{"compound": "InGaZnO4 in a low-density amorphous state at 4.75 g/cm³", "system": "Ga atom (bonded to 4 O at 1.83 to 1.91 Å), no defects, quench #4", "method": "r2SCAN", "remark": "such values missed their lab check; a learned potential made the glass; the sign means little, as η is near 1", "⁷¹Ga C_Q [MHz]": -15.6, "electric-field-gradient (EFG) asymmetry η": 0.94}